Computed values

NbCa<sub>5</sub>O<sub>6</sub> in C2/m, ε = +2.4% along [100], all other strain components zero by WC → density of states within about 0.4 eV of the Fermi energy 0.484 states/eV per atom
Pd<sub>3</sub>NiSi<sub>8</sub> in Pm-3m by DFT-r2SCAN (remark: doubtful) → density of states within about 0.4 eV of the Fermi energy 0.291 states/eV per atom, formation energy referenced to the Fm-3m phases of NiSi<sub>2</sub> and PdSi<sub>2</sub> 10.12 meV per atom
RuTiSr<sub>2</sub>O<sub>6</sub> in Fm-3m by DFT-HSE06 (remark: doubtful: the run may have ended in a false, metastable or unconverged electronic or spin state) → density of states within about 0.4 eV of the Fermi energy 0.170 states/eV per atom, near-E<sub>F</sub> spin polarization -100 %
ZnCuMg<sub>4</sub> in I422 by TM → density of states within about 0.4 eV of the Fermi energy 0.351 states/eV per atom